Simulation summary

r2SCAN meta-GGA run on rhombohedral yttrium cobalt silicide (YCo₃Si₇) (R3̄c) finished: real part of the relative permittivity at 633 nm = 19, imaginary permittivity ε″ at 633 nm = 24
r2SCAN+rVV10 run on monoclinic ordered La₃PTe₁.₅S₀.₅ (C2/m) finished: real part of the relative permittivity at 633 nm = 3.7, imaginary permittivity ε″ at 633 nm = 1.9
r2SCAN meta-GGA run on orthorhombic ordered Hf₁.₅Zr₁.₅In (Pmmm) finished: real part of the relative permittivity at 633 nm = -5.7, imaginary permittivity ε″ at 633 nm = 22
r2SCAN meta-GGA run on hexagonal Yb-Pb compound Yb₅Pb₃ (P6₃/mcm) finished: real part of the relative permittivity at 633 nm = 6.0, imaginary permittivity ε″ at 633 nm = 16